Calculated properties

DFT (PBEsol) predicts that NiAg₇Al₈ (space group Pm3̄m) (remark: doubtful: the cell is unstable against strain in DFT) has a C11 of 53.21 GPa, a C12 of 127.7 GPa and a C44 of 17.81 GPa.
DFT (PBEsol) gives a (001)-oriented Y₂Sc₂CSn₂ surface (space group I4/mmm) (slab thickness = 15.5 Å) an electron affinity of 2.8 eV.